Compound	Symmetry	Case	Theory	Surface energy γ [J/m^2]
Sr2O(O3)	#63	(110) surface	r²SCAN	0.6
LiTaNb2N4(001) surface	#60	-	r²SCAN	2.3